Simulation summary

NaGeNO (Pca2₁), +1.5% [001]/[010] shear strain
functional: DFT-PBEsol
mean distance to the closest neighbouring atom: 1.913 angstrom
largest Ge–ligand distance in the first coordination shell: 1.875 angstrom

K₂CuAs (Cmcm), biaxial ε∥ = -1.5%, (001) plane
functional: DFT-PBE
CBM effective mass: 0.28 m₀